aqueous species Fe(HP2O7)(OH)(H2O)3⁻, octahedral, sextet, ligand bound by 2 phosphoryl O, protonated at phosphoryl O; ligand, in any protonation state: pyrophosphate | B3LYP-D4/C-PCM with 12 explicit outer waters | ⟨r(Fe–O_phosphoryl)⟩: 2.015 Å | mean Fe–O(hydroxo) distance: 1.885 Å | ⟨r(Fe–OH2)⟩: 2.131 Å | hydrogen-bond number NHB (donor: solute, acceptor: outer waters): 5 | nHB accepted from outer-shell waters: 8